| formula | space group | theory | result |
|---|---|---|---|
| Pt6Ni5Cr | Immm | DFT-r2SCAN | Bader partial charge averaged over Cr sites 1.14 e; Bader partial charge averaged over Ni sites 0.39 e; Bader partial charge averaged over Pt sites -0.52 e |
| Ni2MnSe6 | C2/m | r²SCAN+rVV10 | Bader partial charge averaged over Ni sites 0.51 e; Bader partial charge averaged over Mn sites 1.14 e; Bader partial charge averaged over Se sites -0.36 e |
| Co2CuNaF8 | Cmmm | r²SCAN+U | Bader partial charge averaged over Na sites 0.90 e; Bader partial charge averaged over Cu sites 1.64 e; Bader partial charge averaged over Co sites 1.66 e; Bader partial charge averaged over F sites -0.73 e |
| MoYB3 | P2_1/m | DFT-r2SCAN | Bader partial charge averaged over Y sites 1.53 e; Bader partial charge averaged over Mo sites 0.66 e; Bader partial charge averaged over B sites -0.73 e |
| Na3Ce5Cl18 | P-6 | r²SCAN+U | Bader partial charge averaged over Na sites 0.90 e; Bader partial charge averaged over Ce sites 2.12 e; Bader partial charge averaged over Cl sites -0.74 e |
| MoSnCa2O6 | P2_1/c | DFT-r2SCAN | Bader partial charge averaged over Ca sites 1.60 e; Bader partial charge averaged over Sn sites 2.54 e; Bader partial charge averaged over Mo sites 2.29 e; Bader partial charge averaged over O sites -1.34 e |
| Rb6Cl5F | C2/m | r²SCAN+rVV10 | Bader partial charge averaged over Rb sites 0.85 e; Bader partial charge averaged over Cl sites -0.85 e; Bader partial charge averaged over F sites -0.89 e |
| HfRb2BrCl5 | I4mm | r²SCAN+rVV10 | Bader partial charge averaged over Rb sites 0.88 e; Bader partial charge averaged over Hf sites 2.46 e; Bader partial charge averaged over Br sites -0.67 e; Bader partial charge averaged over Cl sites -0.71 e |